DFT results

InP(110) slab, initially bare, with Cl surface coverage of 1.4 atoms per square nanometre, reaction 1/2 Cl2(g) → Cl(surface), 1.47 nm² cell by RPBE//r2SCAN+rVV10 (remark: r2SCAN+rVV10 missed its lab check on metals; a rebuilt layer, which a real surface needn't reach) → integral reaction energy at this coverage, averaged from zero coverage -1.45 eV
ordered Ga0.125Al0.875N (space group Cm, no. 8), Ir_Ga, an ordered alloy by r2SCAN (remark: the spin is unsure) → number of unpaired spins in charge state +2 0.0, number of unpaired spins in charge state +1 1, number of unpaired spins in charge state 0 2, number of unpaired spins in charge state -1 3, number of unpaired spins in charge state -2 2, number of unpaired spins in charge state -3 1
amorphous indium gallium zinc oxide with an atomic ratio of In:Ga:Zn = 1:3:6, O atom (bonded to 2 In and 2 Zn; 2.78 Å from the defect) at an O vacancy holding two H (charge +2; as one H on metal and a hydroxyl; the missing O was bonded to 3 In and 1 Zn; nearest metals In at 2.2 Å, In at 2.4 Å, Zn at 2.5 Å, In at 3.1 Å and In at 3.2 Å) by HSE06 on r2SCAN geometries (remark: such values missed their lab check; a learned potential made the glass) → ¹⁷O quadrupole coupling C_Q (eQV_zz/h) 3.25 MHz
transition state of the gas-phase protolysis RuCp2 + HBr → RuCpBr + CpH, singlet path by ωB97X-D3(BJ) → forming H–C bond length 1.15 angstrom, MBO(H···C) for the bond being formed 0.76
MoI4(ads) on Si-terminated t-MoSi2(112) (H precoverage = 7.3 nm⁻²), 1.24 nm² cell by RPBE//rev-vdW-DF2 (remark: the same calculation in rev-vdW-DF2 missed its lab check on clean surfaces; the surface itself rearranges; the layer rearranges into a higher form than its reference, and a lower one may exist; it may split as it lands; an adsorbed state may be short-lived) → change in adsorbate binding energy from the clean surface (positive = weakened, negative = strengthened) 1.70 eV
hydroxyl-covered wurtzite-type ZnO(0001) bearing 5.6 bridge-bonded OH groups per square nanometer, C atom (in C4H10In; bonded to 2 H, C and In; one of 2 alike) of the adsorbed product of the step O-H* + InEt3 → O-InEt2* + C2H6, coverage 0.92 per nm² by r2SCAN ΔSCF on r2SCAN+rVV10 geometries (remark: not checked against measurements; the slab has an unscreened polarization field; the product may have lower forms) → core-level C 1s binding-energy shift (relative to C bonded to 2 H, C and In in gaseous InEt3) -2.02 eV, initial-state part of the C 1s shift (relative to C bonded to 2 H, C and In in gaseous InEt3) -1.03 eV, final-state (screening) part of the C 1s shift (relative to C bonded to 2 H, C and In in gaseous InEt3) -0.99 eV
monoclinic HfO2 (space group P21/c, no. 14), Sr_Hf-Cu_i associate, charge 0, spin 1/2, about C1 symmetry, nucleus: O with 1 Cu at 1.93 Å and 3 Hf at 2.12 to 2.21 Å, 1.93 Å from the atom with the most spin by DD-PBE0 on HSE06 geometries (remark: the sign means little, as η is near 1) → ¹⁷O quadrupole coupling constant -3.19 MHz
the aqueous cleavage of the Si-Si bond of Si(OH)3-SiH2SiH3 (a cluster model of silicon) by HF, 3 further explicit waters, etchant at 1 mol/L, associative path by ωB97M-V/SMD//B3LYP-D4 (remark: this method missed its lab check) → free energy of the pre-reaction complex with respect to the isolated reactants at 25 °C 19.9 kJ mol⁻¹, Gibbs free energy of the first transition state (Si-F bond formation) relative to the separated reactants at 25 °C 50.9 kJ mol⁻¹, relative free energy ΔG of the adduct IM1 at 25 °C (separated reactants taken as zero) 35.8 kJ mol⁻¹, G(TS2) − G(separated reactants) for the Si–Si bond-breaking step at 25 °C 64.8 kJ mol⁻¹, Gibbs energy of the 2nd intermediate with respect to the infinitely separated reactants at 25 °C (bond ruptured, new group attached to the centre) 45.7 kJ mol⁻¹, Gibbs free energy change at 25 °C from the separated reactants to the third transition state (2 H transfers) 49.0 kJ mol⁻¹
reaction Ni(CH2CHCH2)(Cp)* → Ni(CH2CHCH)(Cp)* + H* on Si-terminated NiSi2(111) precovered with 5.2 CH3 per nm², 1.15 nm² cell by RPBE//rev-vdW-DF2 → apparent activation energy relative to the gas-phase reactant 2.47 eV
gallium arsenide (GaAs) (space group F-43m, no. 216), interstitial Zn at the Ga core of the Lomer edge dislocation, Burgers vector 1/2⟨110⟩, line along ⟨110⟩, glide plane (001), core structure: 5/7 ring, one defect per 16.0 Å of line by r2SCAN (remark: the crystal between the cell's cores is strongly sheared) → d_min(Zn–X) in bulk, X = any neighboring atom, charge state +2 2.51 angstrom, Löwdin atomic charge on Zn in the bulk (q = +2) 1.40 e
amorphous Ga-Zn mixed oxide with a molar Ga-to-Zn ratio of 5:1, O atom (bonded to 2 Ga and 1 Zn at 1.82 to 1.95 Å) (the higher in coupling of 2 such), defect-free, quenched sample 8 by HSE06 on r2SCAN geometries (remark: such values missed their lab check; a learned potential made the glass) → ¹⁷O quadrupole coupling C_Q (eQV_zz/h) 5.64 MHz
amorphous InGaZnO4 of low density (5.24 g/cm³), Zn atom (with a share of the trapped electrons; neighbours O at 1.92 and 2.05 Å; H at 1.81 Å; nearest metal In at 2.54 Å; 1.25 Å from the defect) at an O vacancy with one H 2.5 Å away (charge -1; as H on metal; the missing O was bonded to 1 In and 2 Zn; the metals nearest to the vacant site are Zn at 1.2 Å, In at 1.9 Å, Zn at 2.8 Å, Ga at 3.1 Å and Ga at 3.4 Å) by r2SCAN (remark: such values missed their lab check; a learned potential made the glass; metals trap two of the electrons, and in HSE06 such forms are almost never as stable as charge +1) → ⁶⁷Zn quadrupolar coupling constant C_Q -17.3 MHz, ηQ 0.82
reaction Ir(EtCp)* + O* → Ir* + cyclo[C(CH2CH3)(O)CHCHCHCH]* on Ir(100) by optB88-vdW//rev-vdW-DF2 (remark: the same calculation in rev-vdW-DF2 missed its lab check; only an estimate, as no saddle converged) → activation barrier from reactants adsorbed at infinite separation 2.71 eV
α-cristobalite SiO2(101) with 4.9 single silanols per nm², C atom (in a molecule with no bond to the surface; bonded to H, 2 C and Zr; one of 5 alike) of intact adsorbed ZrCp(NMe2)3, coverage 0.61 per nm² by PBEsol ΔSCF on r2SCAN+rVV10 geometries (remark: not checked against measurements; at best metastable, as a reacted form is lower) → C 1s core-level shift (CLS) vs. C bonded to H, 2 C and Zr in gas-phase ZrCp(NMe2)3 0.39 eV
an adlayer of Me-amd on Al-terminated Ni2Al3(10-11), 1.93 nm² cell, Me-amd: N,N'-dimethylacetamidinate by rev-vdW-DF2 → surface work function at 2.1 adsorbates/nm² 2.22 eV, layer-averaged Bader charge of the adsorbates at a surface density of 2.1 nm⁻² -1.01 e, surface work function at 2.6 adsorbates/nm² 2.05 eV, layer-averaged Bader charge of the adsorbates at a surface density of 2.6 nm⁻² -1.01 e, surface work function at 3.1 adsorbates/nm² 1.89 eV, layer-averaged Bader charge of the adsorbates at a surface density of 3.1 nm⁻² -1.01 e
bare (100)-oriented TiN surface, ordered monolayer of the carboxylic acid C13H23F3O2 (R-COOH → RCOO* + ½ H2, R = 12,12,12-trifluorododecyl), 3.74 molecules per nm², 1 per cell by rev-vdW-DF2 (remark: this kind of calculation missed its lab check; such tilts were far too large) → chain tilt angle from the surface normal 49 °